Calculated properties

According to PBE+D3(BJ), WMoSe4 (space group Pm) has a mean distance from the Se site to its 3 nearest neighbours of 2.563 Å.

At the r2SCAN+rVV10 level, HfPdSe₄ (space group P2/m, No. 10) shows a mean distance from the Se site to its 3 nearest neighbours of 2.606 Å.

According to PBE+D3(BJ), CdSbSe₃ (space group C2/m, No. 12) has a mean distance from the Se site to its 3 nearest neighbours of 2.736 Å.